At the SevenNet-0 (machine-learned potential) level, AuSnAs (P3m1) shows a formation energy of -0.07 eV per atom.